{"compound": "Si(100)-(2×1), with one H on each dimer atom", "system": "band of the Si-Si stretch of Si bonded to three C and Si (mixed with the motion of the slab's own bonds; one mode per cell) at the reacting site after the step Si-H* + SiMe3(NMe2) → Si-SiMe3* + HNMe2, 1.2 nm² cell", "method": "rev-vdW-DF2", "remark": "not checked against measurements; the product may have lower forms; less sure, as it couples to atoms that were held", "infrared intensity (per cell, field normal to the surface) [km/mol]": 0.2}